{"formula": "InAlP2", "sg": "P-4m2", "case": "Au on In's site", "xc": "DD-RSH-CAM", "d_min(Au–P), q = -2 [Å]": 2.46, "magnitude of the Au displacement from its lattice site for defect charge -2 [Å]": 0.02}